DFT results

Q: What does ωB97M-V//ωB97X-D3(BJ) give for the gas-phase ion-pair formation e⁻ + CHCl=CHCl → CHClCCl⁺ + H⁻ + e⁻ (parent molecule: (Z)-1,2-dichloroethylene) (remark: not checked against measurements)?
A: The thermochemical reaction threshold ΔE(0 K) is 12.45 eV.

Task: estimate the LAK + Landauer transport result for the bcc Mo(110) / 15.5 O atoms per nm² / hcp Ru(0001) junction (stack given from the bottom upwards, 14:15 matched surface cells, coherency strain up to 1.4%, azimuthal misorientation 11° between successive crystals' close-packed rows) (remark: the same calculation in r2SCAN missed its lab check on sharp joins of pure metals; an idealized interface; a lower structure may exist).
Answer: Sharvin-corrected specific resistance 4.97 fΩ m², ⟨R⟩ for electrons impinging from the bottom Mo lead 84.6 %, average reflection probability R for electrons incident from the upper Ru side 89.6 % and Landauer conductance per unit cross-sectional area 0.1752 ×10¹⁵ S/m²

Q: What does HSE06//r²SCAN+rVV10 give for initially bare Si0.5Ge0.5(100), with buckled dimers (p(2×2)), after adsorbing 1.6 F per nm² (1.23 nm² cell) (remark: one random arrangement of the alloy; r2SCAN+rVV10 missed its lab check on level shifts)?
A: The valence-band maximum (VBM) of the upper half-slab on the absolute vacuum scale is -5.70 eV and the conduction band minimum of the slab's upper half relative to vacuum is -4.75 eV.

Q: What does r2SCAN give for extra O atom at an interstitial site near the amorphous HfO2/amorphous In3GaZn2O8 interface (0.4 Å into the amorphous In3GaZn2O8 from interface 1, bonded to 1 Hf + 1 O + 2 Zn at charge 0, bonded to 2 In + 2 Zn at charge -2) (remark: one site in one model; the glass itself may hold the carrier; not converged with the cell's size; the same calculation in HSE06 missed its lab check)?
A: The Fermi level above the amorphous In3GaZn2O8 VBM at which charge states 0 and -2 have equal formation energy is 0.56 eV.

Q: What does one-shot HSE06 on r²SCAN+rVV10 orbitals and geometries give for a T-phase (P42/nmc) Hf0.5Zr0.5O2 (001) film with 6 layers of metal ions and vacuum on both sides (top and bottom each with 2 NH instead of O per 26 Å² cell, alternating atomic layers of Hf and Zr, (hkl) in the 3.6 × 3.6 × 5.2 Å setting) (remark: this method missed its lab check; it may have no barrier to the lower form; sensitive to the arrangement of H; only metastable; the k-mesh can miss a band edge)?
A: The IP (bulk VBM, average of both sides) is 7.11 eV.

Q: What does rev-vdW-DF2//r²SCAN+rVV10 give for HfCl4 adsorbed on a clean amorphous HfO2 surface (adsorbed as the whole molecule, 0.84 per square nanometre) (remark: not checked against measurements; partly dissociated, with a bond stretched by over 18%; one small patch, and a learned potential made the glass; at best metastable, as a reacted form is lower in r2SCAN+rVV10)?
A: The adsorption energy E_ads (negative = exothermic) is -3.18 eV.

Task: estimate the harmonic transition-state theory on rev-vdW-DF2 result for surface decomposition of Ti(C2H5)Cl3* to Ti(C2H4)Cl3* + H* on the Al termination of Al3Ti(110) (remark: this method missed its lab check on barriers; the program warned about an electronic state; further bonds break past the saddle).
Answer: log10 of the forward rate constant in s⁻¹ at 200 °C 4.5, log10 of the forward rate constant in s⁻¹ at 300 °C 6.0, log10 of the forward rate constant in s⁻¹ at 400 °C 7.1 and log₁₀(k_−1/s⁻¹), reverse step, per site with θ = 1 for each reacting adsorbate, T = 300 °C 8.6

Q: What does PBE0-D3(BJ)/SMD//B3LYP-D4 give for Si–N bond scission in aqueous Si(OH)3-NHBH2, a molecular model of SiBN, by H2O with the aid of H3PO4 (3 additional explicit water molecules, 1 M etchant, direct pathway without adduct formation) (remark: this method missed its lab check)?
A: The G_rel of the reactant complex (RC) at 25 °C, with the infinitely separated reactants set to zero is 17.5 kJ mol⁻¹, the ΔGTS vs. isolated reactants (Si–O formation + Si–N scission, T = 25 °C) is 96.9 kJ mol⁻¹ and the Gibbs free energy of the product complex relative to the separated reactants at 25 °C is -18.8 kJ mol⁻¹.

Q: What does ωB97M-V//ωB97X-D3(BJ) give for the gas-phase dissociation AlH(NEt2)⁺ → AlH + NEt2⁺ (rearranged) (remark: not checked against measurements)?
A: The ΔE_diss(0 K) is 1.42 eV.

Task: estimate the r2SCAN result for polar orthorhombic (Pca21) Hf0.5Zr0.5O2 with La on 6.25% of the cation sites and compensating vacancies on 1.56% of the O sites ((111) film at -2% biaxial strain, one quasi-random Hf15Zr15La2O63 cell, single domain, axis 1 the long one and 3 along the polarization as counted from fluorite) (remark: not checked against measurements).
Answer: e33 -1.49 C/m², e31 -1.27 C/m², e32 -1.74 C/m², e15 -0.18 C/m² and e24 0.67 C/m²

Task: estimate the scalar-relativistic r²SCAN result for the Ru + Cd system (two neutral atoms in free space) (lowest-lying state found, central collision (b = 0), energy in the centre-of-mass frame) (remark: not checked against measurements).
Answer: distance of closest approach r0 at E = 1 eV 2.141 Å, distance of closest approach r0 at E = 3 eV 1.969 Å, distance of closest approach r0 at E = 10 eV 1.733 Å, distance of closest approach r0 at E = 30 eV 1.480 Å, distance of closest approach r0 at E = 100 eV 1.189 Å and distance of closest approach r0 at E = 300 eV 0.934 Å

Task: estimate the HSE06 on r²SCAN geometries result for an O atom (bonded to 1 In and 2 Ga; 2.51 Å from the defect) at an O vacancy (charge 0; the missing O was bonded to 1 Ga and 2 Zn; nearest metals Ga at 1.5 Å, Zn at 1.6 Å, Zn at 1.7 Å, Zn at 3.2 Å and Ga at 3.3 Å) in amorphous 1:1:2 indium-gallium-zinc oxide (remark: such values missed their lab check; a learned potential made the glass).
Answer: C_Q(¹⁷O) 5.07 MHz

Task: estimate the PW6B95-D3(BJ)//ωB97X-D3(BJ) result for the product complex of the gas-phase reaction Hf(N(CH3)2)3Cp + SiH3NHSiH3 → Hf(N(SiH3)2)(N(CH3)2)2Cp + HN(CH3)2 (singlet; second reactant: a molecular model of an imide bridge; surface modeled: silicon nitride) (remark: not checked against measurements).
Answer: enthalpy relative to the separated reactants at 298 K -75.9 kJ mol⁻¹

Q: What does r²SCAN+rVV10 give for the reaction Si-C + NH3 → Si-NH2 + H-C of one molecule with one Si-C bond in amorphous hydrogenated silicon carbonitride (a-SiCN:H) containing 39 at.% hydrogen (Si36N22C28H54 model) (attack on Si bonded to 2 N and 2 C, cleaving one 1.92 Å bond to C that carries 1 H and 3 Si, at 93°, 102° and 146° to that bond, site chosen for low TS energy) (remark: barely checked against measurements; the glass is a bond-switching model; probably about 0.2 eV too low, to judge by coupled cluster on molecules)?
A: The ΔE‡ (relative to the separated gas molecule and glass) is 0.78 eV and the activation barrier ΔE‡ referenced to the molecule's most stable precursor state at the bond is 1.23 eV.

Task: estimate the DD-PBE0 on HSE06 geometries result for N on C's site next to interstitial H in C in Fd-3m (charge +1, spin 1/2, about C3v symmetry, nucleus: H with 1 N at 1.07 Å and 1 C at 1.20 Å, part of the defect, 1.2 Å from the atom with the most spin).
Answer: ¹H isotropic hyperfine coupling constant -16.2 MHz, ¹H dipolar hyperfine coupling T (A∥ = a_iso + 2T) 71.2 MHz and spin-up minus spin-down electron count in the atom's Voronoi cell 0.131 electrons

Q: What does binary-encounter-Bethe (BEB) theory on Hartree-Fock orbitals with an ωB97M-V threshold give for gaseous SiH3SiH (name: silylsilylene) (remark: not checked against measurements)?
A: The electron-impact TICS at 10 eV is 0.366 Å², the electron-impact TICS at 12 eV is 1.06 Å², the electron-impact TICS at 15 eV is 2.54 Å², the electron-impact TICS at 20 eV is 4.83 Å², the electron-impact TICS at 30 eV is 7.63 Å² and the electron-impact TICS at 50 eV is 9.03 Å².